CaMoO4 (001) (I41/a) on a Gd2Ti2O7 (100) (Fd-3m) substrate by r2SCAN+rVV10 with HSE06 band edges (remark: 4f levels left out) -> valence band step from Gd2Ti2O7 to CaMoO4 0.429 eV, conduction band step from Gd2Ti2O7 to CaMoO4 0.757 eV